Simulation summary

- clean Si(001)-2×1, reaction SiH3CH3(g) → SiH2CH3* + H* (dissociative adsorption) at facing atoms of two dimer rows (bare Si and bare Si), 2.36 nm² cell: transition-state theory on rev-vdW-DF2//r²SCAN+rVV10 (remark: r2SCAN+rVV10 missed its lab check on barriers; a lower path may exist; a state with two lone dangling bonds may have a lower, spin-polarized form) log10 of the surface reaction rate constant in s⁻¹, starting from the adsorbed state, at 800 °C 11.8, log10 of the surface reaction rate constant in s⁻¹, starting from the adsorbed state, at 1000 °C 11.9